{"formula": "Cs2AgNbTe4", "sg": "No. 2", "xc": "hybrid DFT (HSE06)", "theoretical energy band gap [eV]": 1.61}